At the r2SCAN ΔSCF on r2SCAN+rVV10 geometries level, a C atom (in C6MoO6; bonded to O and Mo; 4.0 Å above the adsorbate-free surface's top heavy atom) of reacted Mo(CO)6 (turned into C6H2MoNO6 (with NH2 from the slab, on Si)) on a-Si3N4 with 4.3 NH2/nm² and 4.3 NH/nm² (at a coverage of 0.86/nm²) (remark: its lab check passed, but had no case like this; one small patch, and a learned potential made the glass; the surface is metastable, as it has a lower form; other products may be lower) shows a core-level C 1s binding energy (from the vacuum level of the adsorbate-free surface, calibrated to one measured line) of 290.40 eV.
At the r2SCAN ΔSCF on r2SCAN+rVV10 geometries level, a C atom (in a molecule with no bond to the surface; bonded to O and 2 C) of intact adsorbed acetone on SiO2 (amorphous, 4.1 surface OH per nm²) (at a coverage of 0.69/nm²) (remark: its lab check passed, but had no case like this; one small patch, and a learned potential made the glass; the surface is metastable, as it has a lower form; at best metastable, as a reacted form is lower; less sure, as electrons probably drifted into a level that the hole pulls down) shows a core-level C 1s binding energy (from the vacuum level of the adsorbate-free surface, calibrated to one measured line) of 294.24 eV.
According to PBEsol ΔSCF on r2SCAN+rVV10 geometries, a C atom (bonded to 4 C) of intact adsorbed tBuCOOH on bare (0001)-oriented ruthenium surface (at a coverage of 0.99/nm²) (remark: its lab check passed, but had no case like this; the hole is probably overscreened in this small cell; a charge-transfer final state, so the main line may lie higher) has a core-level C 1s binding energy (from the Fermi level, calibrated to one measured line) of 285.82 eV.
According to RPBE ΔSCF on r2SCAN+rVV10 geometries, a C atom (in C4CrO4; bonded to O and Cr, and to Ir of the surface) of reacted Cr(CO)6 (split into C4CrO4 (on Ir) and 2 × CO (on Ir)) on bare (111)-oriented iridium surface (at a coverage of 0.98/nm²) (remark: its lab check passed, but had no case like this; other products may be lower) has a core-level C 1s binding energy (from the Fermi level, calibrated to one measured line) of 285.22 eV.
According to r2SCAN ΔSCF on r2SCAN+rVV10 geometries, a C atom (in C4H12N2Sn; bonded to 3 H and N; one of 4 alike) of reacted Sn(NMe2)4 (split into C4H12Cl2N2Sn (with Cl2 from the slab, with no bond to the surface) and 2 × C2H6N (on Si)) on Si(100)-(2×1):Cl with Cl–Si–Si–Cl dimers (at a coverage of 0.85/nm²) (remark: its lab check passed, but had no case like this; other products may be lower) has a core-level C 1s binding energy (from the vacuum level of the adsorbate-free surface, calibrated to one measured line) of 290.93 eV.
At the r2SCAN ΔSCF on r2SCAN+rVV10 geometries level, a C atom (bonded to H and 2 N) of intact adsorbed 1,2,4-triazole on bare (110)-oriented molybdenum surface (at a coverage of 0.89/nm²) (remark: its lab check passed, but had no case like this) shows a core-level C 1s binding energy (from the Fermi level, calibrated to one measured line) of 285.77 eV.
According to RPBE ΔSCF on r2SCAN+rVV10 geometries, a C atom (bonded to 3 H and Al) of intact adsorbed AlMe3 on bare cubic TaN(100), distorted (coverage 0.65 per nm²) (remark: its lab check passed, but had no case like this; the thin slab distorts; the surface is metastable, as it has a lower form; the slab is probably too thin, so it may be 0.4 eV off) has a core-level C 1s binding energy (from the Fermi level, calibrated to one measured line) of 284.26 eV.
At the r2SCAN ΔSCF on r2SCAN+rVV10 geometries level, a C atom (bonded to 2 H, O and C; one of 4 alike) of intact adsorbed Si(OEt)4 on HfO2 (amorphous, 6.7 surface OH per nm²) (at a coverage of 0.84/nm²) (remark: its lab check passed, but had no case like this; one small patch, and a learned potential made the glass; a bond of the surface opens) shows a core-level C 1s binding energy (from the vacuum level of the adsorbate-free surface, calibrated to one measured line) of 291.13 eV.
According to HSE06 ΔSCF on r2SCAN+rVV10 geometries, a C atom (bonded to 3 H and N; one of 4 alike) of intact adsorbed SiH2(NMe2)2 on Al2O3 (amorphous, 7.2 surface OH per nm²) (at a coverage of 0.90/nm²) (remark: its lab check passed, but had no case like this; one small patch, and a learned potential made the glass; the surface is metastable, as it has a lower form) has a core-level C 1s binding energy (from the vacuum level of the adsorbate-free surface, calibrated to one measured line) of 291.16 eV.
At the RPBE ΔSCF on r2SCAN+rVV10 geometries level, a C atom (bonded to H, N and 2 C; one of 2 alike) of gaseous di-sec-butylamine (HNsBu2) (single molecule in vacuum) shows a core-level C 1s binding energy (from the vacuum level, calibrated to one measured line) of 290.91 eV and a core-level C 1s binding-energy shift (relative to C bonded to 4 H in gaseous CH4) of 0.07 eV.
At the PBEsol ΔSCF on r2SCAN+rVV10 geometries level, a C atom (bonded to 3 H and C; one of 3 alike) of intact adsorbed dicobalt hexacarbonyl tert-butylacetylene on pristine am-InGaZnO4 surface (at a coverage of 0.86/nm²) (remark: its lab check passed, but had no case like this; one small patch, and a learned potential made the glass) shows a core-level C 1s binding energy (from the vacuum level of the adsorbate-free surface, calibrated to one measured line) of 290.19 eV.